GGA-PBEsol predicts that Ta7NbC8 in R-3m has a N(E) within ~0.4 eV of EF of 0.313 states/eV per atom. DFT-LDA predicts that the (001) surface of VMo2 in I4/mmm (13.8 Å film) (remark: doubtful: it includes the strain energy of another functional's geometry) has a specific surface energy of 4.1 J/m^2. PET-MAD-S 1.6 (machine-learned potential) gives Na substituting for Zr in Be17Zr2 in R-3m (1 in 4) a substitution energy of 3.8 eV. MACE-MPA-0 (machine-learned potential) gives the Ta_Ti defect in CuMoTiZr in F-43m (1 of 8 replaced) a substitution energy of 0.2 eV. HSE gives NbSe8Zn7 in P-4m2 (well-separated dopants) (remark: doubtful: the moment doesn't fit the electron count, so bands are partly filled on this k-mesh) a theoretical widest gap in the density of states around EF of 1.130 eV, a theoretical energy gap between occupied and unoccupied states of 0.000 eV, a total magnetic moment per cell of 2.25 μ_B and a largest local magnetic moment (spin contribution) of 0.829 μ_B. SevenNet-0 (machine-learned potential) predicts that the (001) surface of RuRh4 in I4/m (3.8 Å film) has a specific surface energy of 1.7 J/m^2. GGA-PBEsol predicts that the C_B defect (6-fold site) in B3Ir in P63/mmc (1 of 54 replaced) has a N(E) within ~0.4 eV of EF of 0.406 states/eV per atom. HSE predicts that a two-dimensional (2D) nanosheet of Bi2SSe2 (remark: doubtful) has an E_vac − E_VBM of 6.8 eV. HISS gives Hf8C3N2 in C2/m a N(E) within ~0.4 eV of EF of 0.318 states/eV per atom. HSE predicts that Ga12Al9Ge2P19 in P1 (close pair) (remark: doubtful: it includes the strain energy of another functional's geometry) has an energy of the pair relative to the two isolated defects of -0.660 eV. GGA-PBEsol gives Cu substituting for Au in Mg2YAu2 in I4/mmm (1 in 10) a N(E) within ~0.4 eV of EF of 0.534 states/eV per atom. r2SCAN+D3(BJ) predicts that NbO4Zr in C2/m has a volume per atom of 14 Å3/atom. revPBE0 gives Ag3FrRb2Sb2 in R-3m a theoretical widest gap in the density of states around EF of 2.465 eV and a theoretical energy gap between occupied and unoccupied states of 2.465 eV. vdW-DF3-opt2 gives the (10-10) surface of Ca3Au2AgIn3 in P-62m (20.5 Å film) a vacuum work function of 3.4 eV. r2SCAN+D3(BJ) gives HInKSb in R3m a formation energy from the elements of -0.4 eV atom⁻¹. GGA-PBEsol predicts that HfO4V(010) surface in P2/c (thickness t = 5.1 Å) has a specific surface energy of 0.7 J/m^2.